DFT results

r²SCAN gives Sr_Ca in α-calcium difluoride a net atomic charge of Sr from Bader analysis, defect charge state 0 of 1.70 e.